First-principles data

Calculations on an O atom (bonded to 2 In and 2 Zn; 3.15 Å from the defect) at interstitial H (charge -1; as H on metal; nearest metals Zn at 1.9 Å, In at 2.0 Å, In at 2.2 Å, Zn at 3.2 Å and Ga at 3.3 Å) in amorphous oxide with a metal composition of In:Ga:Zn = 5:1:6 with r²SCAN (remark: not checked against measurements; a learned potential made the glass; usually not the lowest form at this charge; without the cell's charged background, about 0.2 eV higher per unit of positive charge; with the core hole its sign may differ) yield an initial-state O 1s binding-energy shift (relative to its element's mean in the defect-free film) of 0.25 eV and an initial-state O 1s binding-energy shift (relative to the same atom without the defect) of 0.05 eV.
With RPBE//rev-vdW-DF2, we obtain for the elementary step CF2* + * → CF* + F* on Ir(211) (remark: not checked against measurements) a reaction energy (each species adsorbed separately) of -0.51 eV.
Calculations on one CO2 molecule on free-standing pristine hexagonal bilayer SiO2 (in its well within the opening) with r2SCAN+rVV10 yield a distance of its centre of mass from the sheet's mid-plane of 2.51 Å, an acute angle between the molecule's axis and the sheet's normal of 0 degrees, a Bader charge of the molecule of -0.04 e, a shortest distance from the molecule's C to the sheet's O of 2.69 Å, a longest C-O bond length in the molecule of 1.180 Å and a widening of the opening (mean in-plane move of the nearest atoms away from the guest) of 0.02 Å.
With LAK on r2SCAN geometries, we obtain for a Ga atom (bonded to 4 O; 3.63 Å from the defect) at interstitial H (charge +1; as a hydroxyl; nearest metals Ga at 2.5 Å, Zn at 2.6 Å, Ga at 2.8 Å, Ga at 3.4 Å and Zn at 3.5 Å) in amorphous Ga-Zn oxide (Ga:Zn = 5:1) (remark: such values missed their lab check; a learned potential made the glass; includes a lasting rearrangement of the glass) a quadrupole coupling C_Q of ⁷¹Ga of 28.4 MHz.
Calculations on TiP-type HfP (space group P63/mmc) (r2SCAN structure) with HSE06 + Boltzmann transport with a constant mean free path (remark: not checked against measurements) yield a transverse orbital magnetoresistance Δρ/ρ (averaged over three axes, with field times mean free path at 100 T nm) of 4.6 %, a transverse orbital magnetoresistance Δρ/ρ (averaged over three axes, with field times mean free path at 1000 T nm) of 120 %, a longitudinal orbital magnetoresistance Δρ/ρ (averaged over three axes, with field times mean free path at 100 T nm) of 2.6 % and a longitudinal orbital magnetoresistance Δρ/ρ (averaged over three axes, with field times mean free path at 1000 T nm) of 41 %.
With r2SCAN+rVV10, we obtain for vacancy-compensated Mg-doped Pca2₁ HfO2, Mg on 6.25% of cation sites and vacancies on 3.12% of O sites ((111) film at 0% biaxial strain, one quasi-random Hf30Mg2O62 cell) (remark: not checked against measurements) a lattice constant a of 5.214 Å, a lattice constant b of 5.028 Å and a lattice constant c of 5.047 Å.
With r²SCAN, we obtain for an H atom (neighbours Zn at 1.91 Å (which has 4 O), In at 1.93 Å (5 O), In at 2.08 Å (6 O); nearest O at 2.45 and 2.46 Å) at interstitial H (charge -1; as H on metal; nearest metals Zn at 1.9 Å, In at 1.9 Å, In at 2.1 Å, In at 3.2 Å and In at 3.3 Å) in amorphous oxide with a metal composition of In:Ga:Zn = 2:2:1 (remark: such values missed their lab check, which had only other elements; a learned potential made the glass; usually not the lowest form at this charge) a quadrupole coupling C_Q of ²H of -0.033 MHz and a field-gradient asymmetry η of 0.84.
With HSE06 on r2SCAN geometries, we obtain for an H atom (neighbours Zn at 1.67 Å (which has 3 O), In at 1.83 Å (4 O); nearest O at 2.32 and 2.72 Å) at an O vacancy holding one H (charge 0; as H on metal; the missing O was bonded to 3 In and 1 Zn; nearest metals Ga at 1.7 Å, In at 1.8 Å, In at 2.3 Å, Zn at 2.9 Å and In at 3.6 Å) in amorphous In-Ga-Zn oxide (In:Ga:Zn = 2:1:1) (remark: a learned potential made the glass; this form is never the stable one in HSE06) a net s spin on the atom (in its PAW sphere) of 0.002 electrons.
Calculations on an intermediate minimum on the potential energy surface for the gas-phase ligand exchange MoO2Br2 + BH3 → MoH(O)2Br + BH2Br (singlet, whose only reacting bonds are the old Mo-Br and the new Mo-H, off the path) with PW6B95-D3(BJ)//ωB97X-D3(BJ) (remark: not checked against measurements) yield an enthalpy at 298 K relative to the separated reactants of -82.0 kJ/mol.
With harmonic transition-state theory on optB88-vdW//rev-vdW-DF2, we obtain for *CH3CHCH → *CH3CCH + *H on t-MoSi2(112) (tetragonal phase, Si-terminated) (remark: the same calculation in rev-vdW-DF2 missed its lab check on barriers; the surface itself rearranges; the saddle is mainly another motion than the bond's breaking) a log10 of the forward rate constant in s⁻¹ (200 °C) of -4.3, a log10 of the forward rate constant in s⁻¹ (300 °C) of -1.7, a log10 of the forward rate constant in s⁻¹ (400 °C) of 0.2 and a log10 of the backward rate constant in s⁻¹ (300 °C, per site at unit coverages) of -0.7.
Calculations on near-interface H interstitial in nitrided SiO2/4H-SiC on the polar faces (3.5 Å into the amorphous SiO2 from interface 1, the Si face, (0001), of 4H-SiC against nitrided SiO2, bonded to 1 C at charge +1, bonded to 1 Si at charge -1) with HSE06 (remark: one site in one model; a metastable level; its depth differs with its charge; this method missed its lab check; includes rebonding) yield a mass-weighted displacement ΔQ between the charge states (0/-1) of 11.4 amu^½ Å.
Calculations on Zr on B's site in Al7BN8 (space group Cm) (an ordered alloy) with HSE06 yield a distance from the Zr atom to its nearest neighbour, N (charge +1) of 2.05 Å, a displacement of the Zr atom from the lattice site (charge +1) of 0.18 Å, a distance from the Zr atom to its nearest neighbour, N (charge 0) of 2.09 Å, a displacement of the Zr atom from the lattice site (charge 0) of 0.33 Å, a distance from the Zr atom to its nearest neighbour, N (charge -1) of 2.05 Å and a displacement of the Zr atom from the lattice site (charge -1) of 0.20 Å.
With PBEsol at r2SCAN's lattice, we obtain for the C–Ga complex (C_O–Ga_Al) in alpha-Al2O3 (space group R-3c, no. 167) (charge -1, C1 symmetry) a bond length C-Ga (at the defect) of 1.848 Å.
Calculations on the vacancy–H complex (V_N–H_i) in w-AlN (charge -1, spin 1/2, about C1 symmetry, nucleus: Al with 4 N at 1.87 to 1.89 Å, 3.08 Å from the atom with the most spin) with DD-PBE0 on HSE06 geometries (remark: the isotropic part lacks core polarization) yield an isotropic ²⁷Al hyperfine coupling a of 20.1 MHz and an axial ²⁷Al hyperfine coupling b (A∥ = a + 2b) of 1.73 MHz.
With DD-RSH-CAM, we obtain for a La atom occupying a C lattice site (La_C) in 4H-SiC (on the 2b site with 4 Si neighbours at a mean 1.88 Å) (remark: less sure for a partly filled d or f shell; an unsure finite-size correction; this method missed its lab check) a transition level above valence band (+5/+3) of 0.39 eV and a transition level below conduction band (+5/+3) of 2.95 eV.
With HSE06+rVV10 on r2SCAN+rVV10 geometries, we obtain for one lithium atom on free-standing monolayer 1H-WS2 with a vacancy of one tungsten and three of its sulfur neighbours (cut from the upper face) (remark: the same calculation in r2SCAN+rVV10 missed its lab check) a binding energy (at its deepest site, against the free atom, positive if bound) of 2.75 eV, an energy relative to the free atom (at the transition state for passing through) of -2.41 eV, an energy relative to an adatom on the pristine sheet (at its deepest site) of -1.32 eV and an energy relative to an adatom on the pristine sheet (at the transition state for passing through) of -0.98 eV.
Calculations on cubic Rh (space group Fm-3m, no. 225) (in shear on (001) along [100], other stresses relaxed) with r²SCAN yield a distance between the Rh-Rh neighbours that the load stretches most (at 14% shear strain) of 2.944 Å, a distance between the Rh-Rh neighbours that the load stretches most (at 15.8% shear strain) of 2.988 Å and a distance between the Rh-Rh neighbours that the load stretches most (at 17.5% shear strain) of 3.036 Å.
With r2SCAN+rVV10, we obtain for a free-standing (001) film of 6 cation layers cut from polar orthorhombic (Pca21) Hf0.5Zr0.5O2 (polar axis c, Hf and Zr in alternate planes, with 1 × (OH⁻ added on the positive face and H⁺ added on the negative face) per 26 Å² cell) (remark: not checked against measurements; sensitive to the arrangement of H) a vacuum level at the polarization's positive face minus that at its negative face of 0.12 eV.
Calculations on gas-phase bond cleavage in LaCl2(NCO)⁻ yielding LaCl(NCO) + Cl⁻ with ωB97M-V//ωB97X-D3(BJ) (remark: not checked against measurements) yield a dissociation energy at 0 K of 3.23 eV.
With RPBE on rescaled r2SCAN geometries, we obtain for a freestanding (100) thin film (t = 0.18 nm) of cubic Cu (space group Fm-3m, no. 225) (1 atomic layer) a density of states at the Fermi level of 0.307 states/(eV atom).
With r2SCAN+rVV10, we obtain for one silver atom on an unsupported hexagonal BN monolayer with a 21.8° tilt boundary of five- and seven-membered rings, with B-B bonds (where it lands from above) a Bader charge of Ag of 0.03 e, a Hirshfeld moment of Ag of 0.64 μB, a net spin moment of 1 μB and a shortest Ag-B distance of 2.41 Å.
With scalar-relativistic ωB97M-V, we obtain for the arsenic–niobium neutral-atom pair in isolation (lowest electronic state found, relative to the separate atoms) (remark: not checked against measurements) an interaction energy (1.3 Å apart) of 43.66 eV, an interaction energy (1.4 Å apart) of 27.53 eV, an interaction energy (1.5 Å apart) of 16.96 eV, an interaction energy (1.6 Å apart) of 9.474 eV, an interaction energy (1.8 Å apart) of 1.247 eV and an interaction energy (2 Å apart) of -1.981 eV.
Calculations on the reaction Ru(Me-amd)2(CO)2* → Ru(CH3NC(CH3)NCH2)(Me-amd)(CO)2* + H* on Ru(0001) precovered with 10.1 H per nm² (1.59 nm² cell, Me-amd: N,N'-dimethylacetamidinate) with harmonic transition-state theory on r2SCAN+rVV10//rev-vdW-DF2 (remark: the same calculation in rev-vdW-DF2 missed its lab check on clean surfaces' barriers; the search may have missed a lower arrangement of the layer; any barrier to entering the layer is left out; may be too fast, as any rise to the separated fragments isn't counted) yield a log10 of the reaction probability per collision from the gas (300 °C, if the layer doesn't block it) of 0.0.
With PBE0-D3(BJ)//ωB97X-D3(BJ), we obtain for the gas-phase dissociation SnMe3(tBu) → SnMe3 + tBu (remark: not checked against measurements) a bond dissociation energy at 0 K of 2.41 eV.
With RPBE//r2SCAN+rVV10, we obtain for the ligand transfer F* + SnCl4 → Cl* + SnFCl3, which hands Cl to a top Al atom (originally bonded to 5 F) on α-AlF3(01-12) at its fivefold site (1.92 nm² cell) (remark: r2SCAN+rVV10 missed its lab check on barriers; no saddle was found; the ligand ends on another atom) an activation barrier (from the adsorbed state) of 0.52 eV.
With TASK on r2SCAN geometries, we obtain for W-doped SnO2 (P42/mnm, 2.08% of Sn sites substituted, 5.7×10²⁰ cm⁻³) (periodic array of neutral dopants, at the undoped r2SCAN lattice, no spin-orbit coupling) (remark: not checked against measurements; dopant states pin the Fermi level, so the carrier count is an estimate) a mean energy of the second-lowest majority-spin W d level in the conduction band (above the valence band edge) of 3.57 eV, a bottom of the second-lowest majority-spin W d level in the conduction band (above the valence band edge) of 3.42 eV, a top of the second-lowest majority-spin W d level in the conduction band (above the valence band edge) of 3.66 eV, a filling of the second-lowest majority-spin W d level in the conduction band of 2 % and a share on W of the second-lowest majority-spin W d level in the conduction band of 73 %.
Calculations on Mn at the Ru(0001)/TiN(111) coincidence interface with Ti-terminated TiN (one solute atom per 1.01 nm², matched at 16:13 surface cells, rotated by 13.9°, TiN strained by 0.3% and 0.3%) with PBEsol (remark: the same calculation in r2SCAN missed its lab check; an idealized interface, with no sites tried inside the TiN; the conductor would break within itself first) yield a Rice-Wang change in the work of separation per solute atom (negative if embrittling) (solute on the TiN fracture surface) of 1.17 eV.
With LAK on r2SCAN geometries, we obtain for an O atom (bonded to 2 In, 1 Ga and 1 Zn at 1.85 to 2.22 Å) in a-InGaZnO4 obtained at a quenching rate of 3 K ps⁻¹ (defect-free, quenched sample 4) (remark: such values missed their lab check; a learned potential made the glass) a quadrupole coupling C_Q of ¹⁷O of -2.34 MHz.
Calculations on the initial uptake of HfCl4 after the inhibitor p-toluidine (100 Pa; a full layer wherever it stays) on bare W(110) against amorphous Si3N4 having 4.3 NH2 and 4.3 NH sites per nm² (precursor at 10 Pa) with transition-state theory on optB88-vdW//r2SCAN+rVV10 (no better than guessing on published processes) (remark: r2SCAN+rVV10 missed its lab check on sticking probabilities; first steps on ideal surfaces, not a film's selectivity; one patch of a glass that a learned potential made; the limits are for a further step that takes 1 s or no time; the slab has a lower form; this approach missed its lab check on selectivity; uptake on Si3N4 may be too high) yield a lower limit of log10 of the uptake rate on W(110) over that on Si3N4 (150 °C) of -10.9, a lower limit of log10 of the uptake rate on W(110) over that on Si3N4 (250 °C) of -9.8, a lower limit of log10 of the uptake rate on W(110) over that on Si3N4 (350 °C) of -9.1, a upper limit of log10 of the uptake rate on W(110) over that on Si3N4 (150 °C) of 0.0, a upper limit of log10 of the uptake rate on W(110) over that on Si3N4 (250 °C) of -4.4 and a upper limit of log10 of the uptake rate on W(110) over that on Si3N4 (350 °C) of -4.5.
Calculations on polar orthorhombic (Pca21) ZrO2 with Y on 6.25% of the cation sites and compensating vacancies on 1.56% of the O sites ((001) film at +1% biaxial strain, one quasi-random Zr30Y2O63 cell, uniform polarization reversal through the tetragonal structure) with r2SCAN+rVV10 (remark: the tetragonal structure is no minimum here, so the path may pass by others) yield a mean travel of the anions relative to the cations of 0.511 Å and an effective charge of an anion over its travel of -1.93 e.
With HSE06, we obtain for Hg on Zr's site in monoclinic ZrO2 (space group P21/c) (net spin 0 μB at charge 0 and 1 μB at charge -1, in a metastable form at charge 0) (remark: a lower electronic state was found; one charge is never the lowest (negative U); such values missed their lab check) an emission width at 0 K (electron capture at charge 0) of 0.55 eV.
With r2SCAN+rVV10, we obtain for the reaction Y* + F* + SiCl4(g) → YCl* + SiFCl3(g) at a top Y atom (originally bonded to 3 O and 3 F) on F-terminated bixbyite Y2O3(111) (3.1 F nm⁻²) (1.94 nm² cell) (remark: not checked against measurements) a reaction energy of the ligand's uptake of -0.55 eV.